DFT results

According to DFT-r2SCAN, Rh2Sb (Fm-3m) has a C_abs/V of a small sphere in water (400–700 nm) of 19 μm²/μm³ and a C_abs/V of a small sphere in water (700–1350 nm) of 6.9 μm²/μm³. According to DFT-r2SCAN, Y6SiAs2S3 (C2/m) has a Vzz(Si) of 0.23 ×10²¹ V/m², an EFG asymmetry (Si) of 0.38, a Vzz(As) of 1.75 ×10²¹ V/m², an EFG asymmetry (As) of 0.12, an As quadrupolar coupling constant CQ (absolute value) of 13.1 MHz and a highest-frequency As NQR line of 6.59 MHz. According to r2SCAN+rVV10, rhombohedral strontium calcium phosphide Sr₈CaP₆ (R-3) has a Vzz(Ca) of 1.55 ×10²¹ V/m², an EFG asymmetry (Ca) of 0.00, a Ca quadrupolar coupling constant CQ (absolute value) of 1.53 MHz, a highest-frequency Ca NQR line of 0.327 MHz, a Vzz(P) of 0.85 ×10²¹ V/m² and an EFG asymmetry (P) of 0.13. According to DFT-r2SCAN, orthorhombic Pr-Rh-Sn compound PrRh₂Sn₄ (Pnma) has a volume per atom of 21.6 Å³/atom. At the DFT-r2SCAN level, orthorhombic Sr-Ir-Cu-Al compound Sr₂IrCuAl₄ (Amm2) shows an interband contribution to ε2 at 3 eV of 9.9 and an interband contribution to ε2 at 5 eV of 5.2. At the DFT-r2SCAN level, tetragonal Y-Ni-Ga compound Y₄Ni₃Ga₁₆ (P4/mmm) shows an interband contribution to ε2 at 0.5 eV of 59, an interband contribution to ε2 at 0.75 eV of 51, an interband contribution to ε2 at 1 eV of 47, an interband contribution to ε2 at 1.25 eV of 41, an interband contribution to ε2 at 1.5 eV of 37 and an interband contribution to ε2 at 2 eV of 31. According to DFT-HSE06, orthorhombic CaHf₂TeO₈ (Cmmm) has a calculated band-gap energy of 4.07 eV. At the r2SCAN+rVV10 shifted to the HSE06 gap level, rhombohedral barium silver arsenide Ba₂AgAs (R-3m) shows an ordinary refractive index at 589 nm of 4.12 and a nc(589 nm) of 4.19. At the DFT-r2SCAN level, orthorhombic titanium gallium silicide Ti₂GaSi (Amm2) shows a CIELAB lightness L* of 76, a CIELAB a* (+ red, − green) of 3, a CIE 1976 b* coordinate of 2 and a colour coordinate C* (CIELAB) of 4. At the DFT-HSE06 level, orthorhombic calcium manganese oxide CaMn₂O₄ (Fddd) shows a calculated minimum direct energy gap of 3.58 eV. At the DFT-r2SCAN level, orthorhombic Fe-Rh-Pt compound Fe₂Rh₂Pt₅ (Fmmm) shows a Bader volume averaged over Fe sites of 9.6 Å^3, a Bader volume averaged over Rh sites of 14.2 Å^3 and a Bader volume averaged over Pt sites of 16.5 Å^3. At the DFT-r2SCAN level, tetragonal titanium iron ruthenium boride Ti₉Fe₂Ru₁₈B₈ (P4/mbm) shows a highest spin moment in any atom-centred sphere of 3.14 Bohr magnetons. According to r2SCAN+rVV10 shifted to the HSE06 gap, triclinic C₁₂H₁₉NO₃ (P1) has a refractive index in the long-wavelength limit of 1.63, a clamped-ion dielectric permittivity ε(∞) of 2.67, a n at 589 nm of 1.66, a Δn(λ → ∞) of 0.082, a birefringence at a wavelength of 589 nm of 0.094 and a reciprocal dispersive power of 37. According to DFT-r2SCAN, monoclinic Rh-Ir-Zn compound Rh₃IrZn (C2/m) has an occupation n_4d per Rh atom of 8.3, a centroid of the occupied Rh 4d PDOS (EF = 0) of -2.91 eV, an occupation n_5d per Ir atom of 7.8, a centroid of the occupied Ir 5d PDOS (EF = 0) of -3.74 eV, an occupation n_3d per Zn atom of 10 and a centroid of the occupied Zn 3d PDOS (EF = 0) of -7.20 eV. At the r2SCAN+rVV10 level, trigonal strontium gold telluride SrAu₂Te₂ (P-3m1) shows a Fermi-level DOS including spin-orbit effects of 0.04 per eV per atom. According to DFT-r2SCAN, MnFeAs4 (P2/m) has an occupation n_3d per Mn atom of 5.6, a centroid of the occupied Mn 3d PDOS (EF = 0) of -3.06 eV, an occupation n_3d per Fe atom of 6.9, a centroid of the occupied Fe 3d PDOS (EF = 0) of -2.02 eV, an occupation n_4s per As atom of 1.7 and a centroid of the occupied As 4s PDOS (EF = 0) of -11.24 eV. At the DFT-r2SCAN level, SrNi4Cu8 (I4/mmm) shows a formation energy per atom of 0.01 eV/atom. At the DFT-r2SCAN level, tetragonal Au-In-Sn compound Au₃InSn₂ (I4/mmm) shows a first-neighbor distance r(Au–Sn) of 2.80 angstrom and a first-neighbor distance r(Au–In) of 2.84 angstrom. According to r2SCAN+U+rVV10, Fr3MnO4 (Imm2) has a convex hull distance ΔE_hull of 0.0 meV per atom, a crystal density of 6.79 g/cm^3 and a ΔHf (incl. SOC) of -1.723 eV/atom. At the r2SCAN+rVV10 level, triclinic C₂₆H₂₀N₄O₁₈Tb₂ (P-1) shows a formation energy per atom of -0.67 eV/atom. At the DFT-r2SCAN level, monoclinic La-Au-Al compound La₃AuAl₃ (C2/m) shows a width of the photon-energy range with hyperbolic dispersion of 0.00 eV and an average interband dielectric loss factor ε″ over the 800–2500 nm band of 35. According to DFT-r2SCAN, monoclinic PZT 60/40 (Pb₅Zr₃Ti₂O₁₅) (Cm) has an electron density-of-states effective mass of 3.7 m₀, an effective density of states for electrons at room temperature of 1.8e+20 cm⁻³, an energy separation between the two lowest conduction bands of 0.05 eV, a hole effective mass of 0.81 m₀, a hole DOS mass mdh of 1.2 m₀ and an effective valence band density of states (300 K) of 3.2e+19 cm⁻³. At the DFT-r2SCAN level, cubic yttrium magnesium nitride Y₃MgN (Pm-3m) shows a single-crystal elastic constant C11 of 137 GPa, a single-crystal elastic constant C12 of 45.1 GPa and a single-crystal elastic constant C44 of 59.5 GPa. According to DFT-r2SCAN, BaZr2F10 (C2/c) has a single-crystal elastic constant C11 of 52.3 GPa, a single-crystal elastic constant C12 of 26.8 GPa, a single-crystal elastic constant C13 of 42.8 GPa, a single-crystal elastic constant C22 of 55.9 GPa, a single-crystal elastic constant C23 of 28.5 GPa and a single-crystal elastic constant C33 of 60.6 GPa.